{"compound": "Si2Cl6(ads) → SiCl2SiCl3(ads) + Cl(ads) on Si-terminated Mo3Si(110), CO-precovered at 3.0 nm⁻²", "system": "1.35 nm² surface supercell", "method": "RPBE//rev-vdW-DF2", "remark": "DFT didn't follow the whole path; it binds differently on the clean surface; the clean surface's value is doubtful", "difference in gas-referenced transition-state energy between the covered and clean surfaces (covered − clean) [eV]": 0.14}
{"compound": "gas-phase ligand exchange between NbHCl4 and BH3 to form NbH2Cl3 and BH2Cl", "method": "ωB97X-D3(BJ)", "R_Nb–Cl (reacting bond in reactant 1) [angstrom]": 2.25, "Mayer bond index for the Nb-Cl bond that reacts in the first reactant": 1.14, "Hirshfeld charge of Nb in the first reactant [e]": 0.70, "length of the reacting B–H bond in the second reactant [angstrom]": 1.20, "B–H Mayer bond order in the second reactant (reacting bond)": 0.98, "B Hirshfeld charge (reactant 2) [e]": 0.18}
{"compound": "monoclinic HfO2", "space_group": "P21/c", "system": "vacancy of Hf next to interstitial H, net spin 1 μB at charge -2 and 0 μB at charge -3", "method": "DFT-r2SCAN", "remark": "one charge is never the lowest (negative U); such energies were too low in their lab check", "vertical emission energy for radiative electron capture at charge state -2 [eV]": 2.22}
{"compound": "Si(100)-(2×1) with the dangling bond of every dimer atom saturated by one H", "system": "C atom (in C5HCuF6O2; bonded to O and 2 C; one of 2 alike) of the adsorbed product of the step Si-H* + Cu(hfac)2 → Si-Cu(hfac)* + Hhfac, adsorbed at a surface density of 0.85 × 10¹⁴ per cm²", "method": "HSE06 ΔSCF on r2SCAN+rVV10 geometries", "remark": "its lab check passed, but had no case like this; the product may have lower forms; less sure, as electrons probably drifted into a level that the hole pulls down", "binding energy Eb of the carbon 1s level with respect to the vacuum level of the surface without adsorbates (calibrated to one measured line) [eV]": 291.96}
{"compound": "amorphous In-Ga-Zn-O (In:Ga:Zn = 1:3:6)", "system": "O atom (bonded to 1 Ga and 2 Zn; 3.01 Å from the defect) (the higher in coupling of 2 such) at an O vacancy holding one H (charge -1; as H on metal; the missing O was bonded to 1 Ga and 2 Zn; nearest metals Ga at 1.8 Å, Zn at 1.9 Å, Zn at 2.5 Å, Ga at 2.9 Å and Zn at 3.4 Å)", "method": "HSE06 on r2SCAN geometries", "remark": "such values missed their lab check; a learned potential made the glass; it may ionize in a larger cell; metals trap two of the electrons, and in HSE06 such forms are almost never as stable as charge +1", "¹⁷O quadrupolar coupling constant C_Q [MHz]": 4.98}
{"compound": "gaseous PtCl2(cod)⁻", "system": "doublet, anion of: dichloro(1,5-cyclooctadiene)platinum", "method": "ωB97X-D3(BJ)", "Hirshfeld atomic charge of Pt [e]": 0.37, "Hirshfeld atomic charge of each Cl [e]": -0.48, "Hirshfeld charge of 1,5-cyclooctadiene (cod) [e]": -0.40, "Hirshfeld atomic spin population of platinum": 0.49, "Hirshfeld spin on each Cl": 0.07, "Hirshfeld spin population on the 1,5-cyclooctadiene ligand": 0.38}
{"compound": "wurtzite ZnO", "space_group": "P63mc", "system": "Ag on Zn's site next to S on O's site, charge 0, spin 1/2, about C3v symmetry, nucleus: Zn with 4 O at 1.97 to 2.02 Å, 4.69 Å from the atom with the most spin", "method": "DFT-HSE06", "remark": "the isotropic part lacks core polarization", "⁶⁷Zn principal hyperfine coupling constant (smallest in magnitude) [MHz]": 2.16, "principal component of A(⁶⁷Zn) with the second-largest absolute value [MHz]": 2.16, "zinc-67 hyperfine interaction along the principal axis of strongest coupling [MHz]": 3.62}
{"compound": "amorphous InGaZnO4 surface with 6.9 OH groups per nm²", "system": "band of the W-O stretch of O bonded to Ga and W (mixed with the Ga-O stretch of O bonded to Ga and W; one mode per cell) at the reacting site after the step O-WF5* + H2O → O-WF4(OH)* + HF (earlier: WF6 binds at O-H and loses F as HF), 1.2 nm² supercell", "method": "rev-vdW-DF2", "remark": "such values missed their lab check in r2SCAN+rVV10; one small patch, and a learned potential made the glass; the product may have lower forms", "ν̃_harm [cm^-1]": 826}
{"compound": "bixbyite In2O3", "system": "Mo-on-In substitution (Mo_In), C2-symmetric In site, q = +2, 1 unpaired electron(s), no free-carrier scattering, 1×10²⁰ cm⁻³", "method": "HSE06 (partly with r2SCAN force constants) + T-matrix and Boltzmann transport", "remark": "the same calculation in r2SCAN missed its lab check on dopants that give free carriers; the defect's scattering is probably a little low; leaves out scattering by the defect's spin or reorientation", "lattice thermal conductivity κL at 200 K [W/m·K]": 18.3, "lattice thermal conductivity κL at 400 K [W/m·K]": 8.49, "lattice thermal conductivity κL at 600 K [W/m·K]": 5.85}
{"compound": "NbSi2", "space_group": "P6_222, #180", "system": "off-center N on the Si site", "method": "RPBE + defect scattering theory", "remark": "not checked against measurements", "direction-averaged residual resistivity per atomic percent in the dilute limit [μΩ cm per at.%]": 70.7}
{"compound": "the reaction cyclo[CCH2CHCHCHCH2CH2CH]* → cyclo[CCHCH2CH2CHCHCHCH]* + H* on Al/Cu-terminated θ-CuAl2(101)", "method": "RPBE//rev-vdW-DF2", "transition-state energy relative to the adsorbed reactant [eV]": 1.18}
{"compound": "S diffusion from a deeper to a shallower site at Si/Ti-terminated Ti5Si3(0001)", "system": "2.1 S nm⁻², initial state: lowest-energy site 2.15–4.3 Å deep, final state: lowest-energy site ≤ 2.15 Å deep", "method": "RPBE on rescaled rev-vdW-DF2 geometries", "remark": "not checked against measurements", "overall energy barrier without zero-point correction [eV]": 3.59}
{"compound": "m-ZrO2", "system": "Nb–Ga defect pair (Nb_Zr–Ga_Zr), charge +1, spin 1/2, about C1 symmetry, nucleus: Ga with 6 O at 1.91 to 2.15 Å, part of the defect, 2.15 Å from the atom with the most spin", "method": "r2SCAN on HSE06 geometries", "remark": "a lower, rearranged state exists; the isotropic part lacks core polarization; in a test radical the isotropic part was over 25% off the all-electron value", "Fermi contact term for ⁶⁹Ga [MHz]": -45.5, "dipolar hyperfine coupling T(⁶⁹Ga) (A∥ = A_iso + 2T) [MHz]": -0.98}
{"compound": "α-AlF3(01-12) at its sixfold-coordinated site", "system": "reaction Al* + 3 F* + 2 H2(g) → Al vacancy + AlH2F(g) + 2 HF(g) at a top Al atom (originally bonded to 6 F), surface unit cell of 1.92 nm²", "method": "RPBE//r2SCAN+rVV10", "remark": "r2SCAN+rVV10 missed its lab check on which materials etch", "overall reaction energy, normalized per atom removed [eV]": 6.41}
{"compound": "beta-Si3N4", "system": "vacancy–Hf defect pair (V_N–Hf_Si), at the N site with 3 Si neighbors (average distance 1.73 Å), spin moment 1 μB in the +2 charge state and 0 μB in the +1 charge state", "method": "DFT-r2SCAN", "remark": "one charge is never the lowest (negative U); one charge would lose its carrier to a band", "mass-weighted displacement ΔQ between charge states +2 and +1 [amu^½ Å]": 4.64, "largest atom displacement on changing charge state, +2/+1 [angstrom]": 0.73}
{"compound": "O monovacancy close to the am-SiO2/beta-Ga2O3(010) heterointerface", "system": "0.9 Å into the β-Ga2O3 layer from interface 1, site with 3 gallium neighbours", "method": "DFT-HSE06", "remark": "one site in one model; this method missed its lab check", "one third of the trace of the 69Ga hyperfine tensor A, atom with the most spin, charge state +1 [MHz]": 3085.0}
{"compound": "ZB ZnO containing tin dopants on 2.08% of cation sites and compensating cation vacancies at a site fraction of 2.08%", "system": "fully relaxed, single Zn46SnO48 SQS", "method": "DFT-r2SCAN", "remark": "not checked against measurements", "a [angstrom]": 4.563}
{"compound": "oxygen vacancy (V_O) in amorphous gallium zinc oxide with Ga:Zn = 5:1", "system": "averaged over 3 sites whose O site has 3 Ga and 1 Zn neighbours, Fermi energy at the CBM, μ taken from ½O2", "method": "DFT-HSE06", "remark": "a learned potential made the glass; not checked against measurements", "formation energy at charge +2 [eV]": 4.23}
{"compound": "gaseous BCpMe2", "system": "name: (cyclopentadienyl)dimethylborane", "method": "G0W0@ωB97X-D3(BJ)//ωB97X-D3(BJ)", "electron binding energy of occupied level 13, numbered downward from the highest with degenerate levels taken together [eV]": 17.9}
{"compound": "amorphous In-Ga oxide (In:Ga = 2:1)", "system": "14 non-hydroxyl O atoms (those within 4 Å of the defect) at interstitial H (charge +1; as a hydroxyl; nearest metals In at 2.3 Å, In at 2.6 Å, In at 2.7 Å, In at 2.7 Å and Ga at 3.0 Å)", "method": "DFT-r2SCAN", "remark": "not checked against measurements; a learned potential made the glass; without the cell's charged background, about 0.2 eV higher per unit of positive charge", "average initial-state O 1s core-level binding energy shift relative to the same atoms in the defect-free structure [eV]": 0.07}
{"compound": "freestanding (010)-oriented HfO2 thin film 6 cation layers thick, cut from the ferroelectric orthorhombic Pca2_1 phase", "system": "polar axis c, 2×1 cell, bare, doped with 1 La for Hf and 1 interstitial H per 53 Å² cell, dopants in the outermost cation layer at the face with the higher vacuum level before doping", "method": "PBEsol on r2SCAN+rVV10 geometries", "remark": "not checked against measurements", "solution energy E_sol referenced to h-La2O3, H2O and m-HfO2 [eV per La]": -2.136, "doping-induced change in the vacuum-level step (face with the higher undoped vacuum level minus face with the lower) [eV]": -1.85}
{"compound": "gas-phase abstraction Ru(CH2CHCH2)2(cod) + CH3 → Ru(cyclo[CH2CH2CHCHCH2CHCHCH])(CH2CHCH2)2 + CH4", "system": "cod: 1,5-cyclooctadiene", "method": "PW6B95-D3(BJ)//ωB97X-D3(BJ)", "remark": "the same calculation in ωB97M-V missed its lab check on activation energies", "activation enthalpy at 298 K relative to the separated reactants on the doublet surface [kJ mol⁻¹]": 23.1}
{"compound": "nitrogen diffusing along a symmetric Σ3 (111)[1-10] tilt grain boundary in BCC tantalum", "method": "DFT-r2SCAN", "remark": "this method missed its lab check", "Em(N_i) along [1-10] [eV]": 2.45, "Em(N_i) along [11-2] [eV]": 2.45}
{"compound": "orthorhombic (Pca2_1) Hf0.5Zr0.5O2(001) ferroelectric capacitor with O-terminated IrO2(100) electrodes at zero bias", "system": "8 cation planes thick, ordered alloy, rutile IrO2 strained to fit the film, abrupt single-domain model, polarization counted from cubic fluorite, with 1/2 O removed for each outermost cation at its top interface", "method": "RPBE on r2SCAN+rVV10 geometries", "remark": "not checked against measurements; an electrode reconstructed; such voltages were far off in lab checks, mostly with the wrong sign", "built-in potential at zero displacement field (top minus bottom electron barrier) [V]": -0.71}
{"compound": "amorphous In-Ga-Zn-O (In:Ga:Zn = 3:2:1)", "system": "H atom (of a hydroxyl; nearest O at 0.992 and 1.65 Å; its O has Zn at 2.01 Å (which has 4 O), Ga at 2.03 Å (5 O), Zn at 2.12 Å (4 O)) at interstitial H (charge +1; as a hydroxyl; nearest metals Ga at 2.4 Å, Zn at 2.4 Å, Zn at 2.6 Å, In at 2.6 Å and In at 2.7 Å)", "method": "DFT-r2SCAN", "remark": "such values missed their lab check, which had only other elements; a learned potential made the glass", "²H C_Q [MHz]": 0.204, "electric field gradient asymmetry parameter": 0.06}
{"compound": "AlP", "space_group": "F-43m", "system": "in shear on (111) along [-1-12], other stresses relaxed", "method": "DFT-r2SCAN", "minimum eigenvalue of the acoustic tensor at 21% shear strain [GPa]": 8.1}
{"compound": "ordered Mg₀.₁₂₅Zn₀.₈₇₅Se", "space_group": "#216", "system": "B on the Zn site, ordered alloy, 24g, Se×4 at 2.46 Å on average", "method": "r2SCAN with HSE06 band edges + a hydrogenic model with r2SCAN's band mass", "remark": "the host's gap may be too narrow; this method missed its lab check", "(+/0) defect level above the top of the valence band [eV]": 2.47, "(+/0) defect level below the bottom of the conduction band [eV]": 0.02}
{"compound": "the aqueous cleavage of the Si-O bond of Si(OH)F2-OSiH3 (a cluster model of SiO2) by water", "system": "6 further explicit waters, in pure water, associative path", "method": "ωB97M-V/C-PCM//B3LYP-D4", "remark": "this method missed its lab check", "Δ‡G at 25 °C (greatest increase from the reactants or any preceding local minimum) [kJ mol⁻¹]": 36.0, "lg(k/s⁻¹) per bond from Eyring theory in pure H2O at 25 °C": 6.5}
{"compound": "gas-phase dissociation Mg(tBu)2 → Mg(tBu) + tBu", "method": "r2SCAN-D4//ωB97X-D3(BJ)", "remark": "not checked against measurements", "energy required to break the bond at T = 0 K [eV]": 1.57}
{"compound": "tetragonal SrTiO3", "space_group": "I4/mcm", "system": "Ir on Ti's site, charge 0, spin 1/2, about C1 symmetry, nucleus: Sr with 12 O at 2.65 to 2.87 Å, 3.38 Å from the atom with the most spin", "method": "PBEsol on HSE06 geometries", "remark": "some of the distortion may be the host's own; the sign means little, as η is near 1", "⁸⁷Sr quadrupolar coupling constant CQ [MHz]": -6.16}
{"compound": "one-third dissociated H2S monolayer on zinc-blende ZnS(110) (one molecule per surface Zn, fragments SH and H)", "system": "band of the less bonded S-H stretch of hydrogen-bonded SH2 bonded to Zn (one mode per cell), 1.2 nm² supercell", "method": "DFT-PBEsol", "remark": "not checked against measurements; rough, from few k-points", "infrared intensity per cell, sum of the two in-plane polarizations [km/mol]": 440}
{"compound": "tetragonal PbTiO3", "space_group": "P4mm, #99", "system": "interstitial Co (Co_i)", "method": "DFT-r2SCAN", "remark": "a lower state may be missing", "on-site magnetic moment of Co in the 0 charge state, integrated over the PAW sphere [Bohr magnetons]": 1.34}